| formula | space group | theory | result |
|---|---|---|---|
| ZrBe | Cmcm | r2SCAN | 44 component of the elastic stiffness tensor in Voigt notation 86.9 GPa; 55 component of the elastic stiffness tensor in Voigt notation 102 GPa; 66 component of the elastic stiffness tensor in Voigt notation 39.5 GPa |
| CuGa | C2/m | r2SCAN | 46 component of the elastic stiffness tensor in Voigt notation 0.6 GPa |